{"compound": "monoclinic HfO2", "space_group": "#14", "system": "W substitutional on Hf next to the Hf vacancy, overall spin moment 2 μB when the defect charge is +2, 1 μB when it is +1", "method": "hybrid DFT (HSE06)", "remark": "the same atoms are lower as another defect; the pair isn't bound at some charges; such energies were too low in their lab check", "vertical emission energy if radiative (electron capture at charge +2) [eV]": 3.16}
{"compound": "gas-phase ethyl/chloride exchange between CpRu(CO)2(C2H5) and BCl3, forming CpRu(CO)2Cl and BCl2CH2CH3", "method": "PW6B95-D3(BJ)//ωB97X-D3(BJ)", "remark": "not checked against measurements", "reaction enthalpy at 298 K [kJ/mol]": -37.2}
{"compound": "the gas-phase oxidative addition Mo(EtCp)2 + NH3 → MoH(EtCp)2(NH2)", "method": "r²SCAN-D4//ωB97X-D3(BJ)", "remark": "the same calculation in ωB97M-V missed its lab check on transition metals' reaction enthalpies", "reaction enthalpy at 298 K [kJ/mol]": -62.6}
{"compound": "the reactant complex of the gas-phase abstraction TaH3Cp2 + Br → TaH2Cp2 + HBr", "system": "doublet", "method": "ωB97X-D3(BJ)", "entropy at 298 K and 1 bar relative to the separated reactants [J/(mol K)]": -102.8, "total Hirshfeld charge on the first reactant's atoms [e]": -0.05, "net spin population on the first reactant's atoms": 0.01}
{"compound": "GaAs (gallium arsenide)", "system": "Pd substitutional on Ga, lowest-energy configuration for each charge state", "method": "DFT (r2SCAN)", "remark": "the spin is unsure", "transition level above valence band (0/-1) [eV]": 0.51, "pressure coefficient of the transition level's height above the valence band (0/-1) [meV/GPa]": 0, "pressure coefficient of the transition level's depth below the conduction band (0/-1) [meV/GPa]": 111}
{"compound": "ordered Hf0.5Zr0.5O2", "space_group": "#7", "system": "W substitutional on Hf next to the H interstitial, N↑ − N↓ equivalent to 1 μB at q = +2 and 2 μB at q = +1, higher-lying local minimum at q = +1", "method": "HISS", "remark": "the pair isn't bound at some charges; such values missed their lab check", "vertical emission energy if radiative (electron capture at charge +2) [eV]": 1.74, "vertical photoionization energy (electron release from charge +1) [eV]": 3.79}
{"compound": "AlN (aluminum nitride)", "system": "Mn substitutional on Al, overall spin moment 2 μB when the defect charge is +2, 3 μB when it is +1", "method": "DD-r²SCAN", "remark": "such values missed their lab check", "vertical emission energy if radiative (electron capture at charge +2) [eV]": 4.77, "vertical photoionization energy (electron release from charge +1) [eV]": 6.43, "vertical emission energy if radiative (hole capture at charge +1) [eV]": 0.22, "vertical photoionization energy (hole release from charge +2) [eV]": 1.88}
{"compound": "V on Ru's site in amorphous Ru46W28N26", "system": "mean over sites", "method": "DFT (r2SCAN)", "remark": "not checked against measurements; a learned potential made the glass; only 2 sites gave a value", "substitution energy (against bulk V and bulk Ru) [eV]": -1.40}
{"compound": "Ti5Si3", "space_group": "P63/mcm", "system": "Ca on Si's site", "method": "PBEsol on r²SCAN geometries", "remark": "not checked against measurements", "solution energy (against bulk Ca and bulk Si) [eV]": 6.06}
{"compound": "SiO2 on (001) silicon", "system": "Si atom (bonded to 1 O at 1.68 Å and 3 Si at 2.34 to 2.35 Å; 2.0 Å from the defect's centre; 0.7 Å into the Si from the interface) at a regular Si-Si bond with added H (charge +1; 0.1 Å into the Si from the interface) in a stack", "method": "r²SCAN ΔSCF on HSE06 geometries", "remark": "atoms' shifts narrowly missed their lab check; one small model of the interface; the passivant doesn't stay bonded at the defect; the named bond stays whole, and another breaks; the frozen core made Si's shifts 12% too large in test molecules", "core-level Si 2p binding-energy shift (relative to the mean line inside the Si without the defect) [eV]": 1.44}
{"compound": "SiGe cluster model Si(GeH3)3-H undergoing Si-H oxidation by H2O2 in water", "system": "3 extra explicit H2O, [etchant] = 1 M, one-step oxidation, not the lowest path found", "method": "LC-ωPBE-D3(BJ)/SMD//B3LYP-D4", "remark": "this method missed its lab check", "Gibbs energy barrier at 25 °C (largest rise from the reactants or any minimum reached first) [kJ/mol]": 170.9}
{"compound": "orthorhombic NiSi (nickel silicide)", "space_group": "#62", "system": "off-center C_Ni paired with off-center O_Ni, MnP prototype, 96 atoms in the defect-free supercell", "method": "DFT (r2SCAN)", "remark": "not checked against measurements; may include binding to the vacancies beside the guests; the two sharing one site, which wasn't tried, may be lower; the interaction reaches far, so further shells and periodic images may matter", "binding energy (of the most stable configuration found, positive if they attract) [eV]": 1.510}